Simulation summary

KCr3O6 (C2/m) was studied in r²SCAN+U, where its largest site-resolved magnetic moment equals 2.14 μB, its saturation magnetization equals 0.69 T, its magnitude of the spin polarisation P at the Fermi energy equals 100 % and its ferromagnetic stabilization energy relative to the lowest competing magnetic order equals 8 meV per magnetic atom.
Tl3ScF6 (P21/c) was studied in r2SCAN, where its E_form equals -2.87 eV per atom.
Within PBE, (H3O)CaF3 (R3c) is found to have a crystal density of 2.31 g/cm3, an energy relative to competing phases of 31 meV/atom and a cohesive energy per atom of 4.17 eV per atom.
Rb2CuRhCl6 (P-3m1) was studied in HSEsol, where its E_form equals -1.37 eV per atom.
Within PBEsol+DMFT at 600 K, CoHf(BO3)2 (R-3) (double counting: following, kelvin: 600) is found to have a proportion of states on the magnetic ions at the poorer edge of the DMFT band gap, defined as 0 if the gap is absent or set by a broad band of 1 % and a DMFT lasting moment m averaged over the Co sites of 2.9 μB.
La2InSn2 (Immm) was studied in r2SCAN, where its crystal density equals 6.85 g/cm3 and its cohesive energy per atom equals 4.13 eV per atom.
Within r²SCAN+U, Li2NbV3O8 (P4332) (element: Li) is found to have a largest linear strain of the host on filling with lithium of 1.2 %, an average voltage V_ave on Li uptake of 0.98 V and a specific capacity Q at full Li insertion of 17 mAh/g.
Within HSE06, KAuTe (Imma) is found to have a theoretical smallest valence-to-conduction band separation at the same k-point of 1.32 eV.
Within vdW-DF3-opt2, LiGaS2 (lithium gallium sulfide) (Pmc21) is found to have a magnetic moment of 0.00 μB/atom.
CsCl-type MnNi was studied in r2SCAN, where its largest site-resolved magnetic moment equals 3.78 μB, its saturation magnetization equals 2.25 T, its magnitude of the spin polarisation P at the Fermi energy equals 39 % and its ferromagnetic stabilization energy relative to the lowest competing magnetic order equals 139 meV per magnetic atom.
NaNbWO6 (R3) was studied in r2SCAN, where its E_form equals -2.51 eV per atom.
Within r²SCAN+rVV10, Ru2TiSb (I4/mmm) is found to have a crystal density of 10.07 g/cm3, an energy relative to competing phases of 82 meV/atom, a cohesive energy per atom of 5.76 eV per atom and a D(EF) of 0.41 per eV per atom.
LaCo2Ge2 (I4/mmm) was studied in PBE, where its crystal density equals 7.70 g/cm3, its energy relative to competing phases equals -39 meV/atom, its cohesive energy per atom equals 4.93 eV per atom and its D(EF) equals 0.73 per eV per atom.
BeTi(PO4)2 (C2) was studied in r2SCAN, where its rigidity modulus equals 25.8 GPa and its Young's modulus of elasticity equals 44 GPa.
Within r2SCAN, AlCrO3 (R-3) is found to have a largest site-resolved magnetic moment of 2.38 μB, a saturation magnetization of 0.00 T and a ferromagnetic stabilization energy relative to the lowest competing magnetic order of -97 meV per magnetic atom.
Within r2SCAN, CdFeInS4 (P3m1) is found to have a crystal density of 4.49 g/cm3, an energy relative to competing phases of 82 meV/atom and a cohesive energy per atom of 3.48 eV per atom.